Simulation summary

Within MEAM (force field), the (110) surface of Fe-Co-Ni compound FeCoNi<sub>4</sub> (Pmm2, orthorhombic) (8.0 Å film) is found to have a γ<sub>surf</sub> of 1.76 J/m^2.